formula, space group, method, formation energy [eV/atom], experiment
VBaN₂Br, #20, r2SCAN+rVV10, -1.53, -
K2NaScBr6, Fm-3m, r2SCAN+rVV10, -1.92, -
NdLi₃C, #99, r2SCAN+rVV10, -0.06, -
MoScF₆, #174, r²SCAN, -3.32, -
magnesium selenide (MgSe), #136, r²SCAN, -1.44, MgSe (phase not stated): formation enthalpy -65.2 kcal/mol (298 K)
PbFCl-type lanthanum fluoride selenide, #129, GGA-PBE, -2.99, -
SrP2N4, P6322, r²SCAN, -1.00, -
VTiKO₅, #14, r2SCAN+rVV10, -2.81, -